First-principles data

Task: estimate the HSE06 result for Co2AgCu (Cm) (remark: doubtful: it includes the strain energy of another functional's geometry).
Answer: configurational energy (P4mm ordering taken as zero) -30.85 meV atom⁻¹